crystal  symmetry  method  result
tetragonal Ca₅Ag₂Zn  I4/mcm, tetragonal  r²SCAN  shortest Ag–Ag distance 2.82 Å; first-neighbor distance r(Ca–Ag) 3.16 Å; first-neighbor distance r(Ca–Zn) 3.35 Å
ZnGe2Cl6  C2/c  r2SCAN+rVV10  first-neighbor distance r(Zn–Cl) 2.27 Å; first-neighbor distance r(Ge–Cl) 2.31 Å
CaScCr2O8  I-4m2  r2SCAN+U  first-neighbor distance r(Cr–O) 1.63 Å; first-neighbor distance r(Sc–O) 2.17 Å; first-neighbor distance r(Ca–O) 2.28 Å
monoclinic Na₂TlReCl₈  P2/m, monoclinic  r2SCAN+rVV10  first-neighbor distance r(Re–Cl) 2.35 Å; first-neighbor distance r(Tl–Cl) 2.66 Å; first-neighbor distance r(Na–Cl) 2.69 Å
orthorhombic RhAs₂  Pnnm, orthorhombic  r²SCAN  first-neighbor distance r(Rh–As) 2.45 Å
hexagonal TaNbInC  P6̄m2, hexagonal  r²SCAN  first-neighbor distance r(Ta–C) 2.18 Å; first-neighbor distance r(Nb–C) 2.20 Å; first-neighbor distance r(Ta–In) 3.02 Å; first-neighbor distance r(Nb–In) 3.04 Å
trigonal PdPt₃Ag₂  P3̄m1, trigonal  r²SCAN  shortest Ag–Ag distance 2.77 Å; shortest Pd–Pd distance 2.77 Å; shortest Pt–Pt distance 2.77 Å
tetragonal Cs₂RbSr₂Br₇  I4/mmm, tetragonal  r2SCAN+rVV10  first-neighbor distance r(Sr–Br) 2.94 Å; first-neighbor distance r(Cs–Br) 3.51 Å; first-neighbor distance r(Rb–Br) 4.04 Å
triclinic C₁₂H₁₀Br₂HgN₂  P1̄, triclinic  r2SCAN+rVV10  first-neighbor distance r(H–C) 1.08 Å; first-neighbor distance r(N–C) 1.28 Å; first-neighbor distance r(N–Hg) 2.33 Å; first-neighbor distance r(Hg–Br) 2.56 Å
rhombohedral ordered Sn₀.₂₅Ge₀.₇₅Br₂  R3̄m, rhombohedral  r2SCAN+rVV10  first-neighbor distance r(Ge–Br) 2.82 Å; first-neighbor distance r(Sn–Br) 2.96 Å
C13H13Cl2NO  P21  r2SCAN+rVV10  first-neighbor distance r(C–H) 1.08 Å; shortest C–C distance 1.33 Å; first-neighbor distance r(O–N) 1.43 Å; first-neighbor distance r(C–Cl) 1.74 Å
orthorhombic SrSO₄  Pnma, orthorhombic  r²SCAN  first-neighbor distance r(S–O) 1.45 Å; first-neighbor distance r(Sr–O) 2.45 Å